1. BaSr₃Sn₄O₁₂ [P4̄2m]: DFT-PBEsol (remark: doubtful: it includes the strain energy of another functional's geometry) ΔE_mix vs. I4/mcm SrSnO₃ and I4/mcm BaSnO₃ 6.952 meV atom⁻¹
2. Al4N3P [P3m1], (11-20) surface, 8.2 Å film: DFT (LDA) theoretical Eg 0.98 eV
3. Cd₆TeS₃Se₂ [Cm]: SevenNet-l3i5 (machine-learned potential) incompressibility 47 GPa
4. NiAl₄ [R3̄m], (101̄1)-oriented surface, 9.8 Å film: DFT-PBE density of states N(E) averaged over approximately EF ± 0.2 eV 0.457 states/eV per atom
5. Zr₂MoRh₃ [R3̄m], point defect Hf_Zr, under -1.5% of biaxial strain in the (0001) plane ({111} on the underlying cubic axes), 1 in 8: DFT-PBE cell parameter a 5.265 Å, c 12.55 Å, avg. dopant–NN distance (16 neighbors) 3.088 Å, volume change per atom -0.084 %
6. fluorite-type PtSn2 [Fm-3m], (111) surface, 11.3 Å film: PET-OMAD-S (machine-learned potential) γ_surf 0.61 J/m2
7. BiSb₃Se₃Te₃, neutral point defect Se_Sb (next to 3 Se) in a sheet, 20-atom cell: DFT-PBEsol (remark: doubtful) vacuum work function 5.27 eV
8. InGaSeTe [P3m1]: DFT (LDA) stiffness matrix element C33 31.94 GPa, stiffness matrix element C44 10.74 GPa